Calculated properties

Formula	Case	Theory	Remark	Result
bare Si0.5Ge0.5(100) slab with surface dimers buckled in a p(2 × 2) pattern	F atom (in F5W; bonded to W, and to Si of the surface) of reacted WF6 (split into F5W (on Ge and Si) and F (on Si)), coverage 0.82 per nm²	PBEsol ΔSCF on r2SCAN+rVV10 geometries	its lab check passed, but had no case like this; one random arrangement of the alloy; other products may be lower; less sure, as electrons probably drifted into a level that the hole pulls down	F 1s core ionization energy (relative to the vacuum level of the surface with no adsorbate, calibrated using one experimental peak) 690.95 eV
HfO2 (polar orthorhombic Pca2₁) doped with Er on 6.25% of the cation sublattice and charge-balanced by vacancies on 1.56% of O sites	clamped to the polar phase's (001) plane at -2% biaxial strain, in its own lowest orientation, one quasi-random Hf30Er2O63 cell	HSE06 on r2SCAN+rVV10 geometries	not checked against measurements	energy difference from the polar Pca2_1 film, E − E_film(Pca2_1) -34.7 meV per formula unit
OH-terminated amorphous SiO2 (4.1 OH/nm²)	reaction O-H* + O-VCl3* → (O)2VCl2* + HCl (later ligand exchange; following O-H* + VCl4 → O-VCl3* + HCl; the grafted V is bonded to one O and one OH of the surface), 1.45 nm² cell	HSE06-D3(BJ)//r2SCAN+rVV10 with a ωB97M-V cluster correction	not checked against measurements; one patch of a glass that a learned potential made	reaction energy with products at infinite separation 0.67 eV; ΔE_rxn (adsorbed products, before desorption) 0.32 eV; desorption energy of the volatile product 0.35 eV
Ti-site co-substituted BaTiO3 perovskite (1 Zn + 2 Ta, 8-f.u. cell)	lowest arrangement found, stress-free, space group Cm	HSE06 on r2SCAN+rVV10 geometries	not checked against measurements	theoretical E_gap 3.48 eV